1. Sc₃RhGa₂ (space group P4/mmm, No. 123), neutral vacant Ga site, calculated in a cell of 24 atoms: r2SCAN+SOC density of states within about 0.4 eV of the Fermi level 0.496 states/eV per atom
2. Y₆GaBi₂ (space group P6̄2m, No. 189), neutral vacant Y site (11-fold site), calculated in a cell of 27 atoms: HSE06 density of states within about 0.4 eV of the Fermi level 0.948 states/eV per atom
3. Nb₄PdPt₃Ge₄ (space group Pm, No. 6): r²SCAN density of states within about 0.4 eV of the Fermi level 0.548 states/eV per atom, shear modulus (Hill average) 64.34 GPa, Young's modulus (Hill average) 174.5 GPa, energy of mixing from NbPtGe and NbPdGe in the Pnma structure -3.199 meV/atom, Poisson's ratio (Hill average) 0.356, longitudinal speed of sound in a polycrystal 4.950 km/s
4. D019 WIr₃ (space group P6₃/mmc, No. 194), As substitutional on W, substituted fraction x = 1/6: PBEsol density of states within about 0.4 eV of the Fermi level 0.553 states/eV per atom
5. Ti₃O₄ (space group I4/mmm, No. 139), S substitutional on O (4-fold site), substituted fraction x = 1/20: LDA density of states within about 0.4 eV of the Fermi level 0.424 states/eV per atom
6. Co₂AlSi₂ (space group P3̄m1, No. 164), Pt substitutional on Al, substituted fraction x = 1/6: r²SCAN density of states within about 0.4 eV of the Fermi level 0.422 states/eV per atom
7. Nb₄Co₂Ag (space group Cmmm, No. 65): PBEsol density of states within about 0.4 eV of the Fermi level 1.036 states/eV per atom, shear modulus (Hill average) 99.61 GPa, Young's modulus (Hill average) 258.0 GPa, highest zone-centre vibration of the computed cell 336.1 cm⁻¹, energy of mixing from Nb4Co3 and Nb4Ag3 in the P6/mmm structure 66.16 meV/atom, Poisson's ratio (Hill average) 0.295
8. CaRh₂O₆ (space group P3̄1m, No. 162): OFR2 density of states within about 0.4 eV of the Fermi level 0.558 states/eV per atom, spin polarisation near the Fermi level -21.81 %, largest spin moment on one atom 0.927 μB
9. La₂Pt₃AuSi₄ (space group P4̄m2, No. 115): PBEsol density of states within about 0.4 eV of the Fermi level 0.440 states/eV per atom
10. YSc₂Pd₄In (space group R3̄m, No. 166): HSE06 density of states within about 0.4 eV of the Fermi level 0.465 states/eV per atom
11. Ba₆Bi₃O₂ (space group I4/mmm, No. 139), neutral vacant O site, calculated in a cell of 33 atoms: PBEsol density of states within about 0.4 eV of the Fermi level 0.450 states/eV per atom
12. Co₇Pd₂Ni₅ (space group P3m1, No. 156), Au substitutional on Pd (next to 6 Ni and 6 Pd), 16.7% Au substitution: SOGGA density of states within about 0.4 eV of the Fermi level 1.236 states/eV per atom, spin polarisation near the Fermi level -64.40 %, net spin moment of the cell 45.66 μB, largest spin moment on one atom 1.764 μB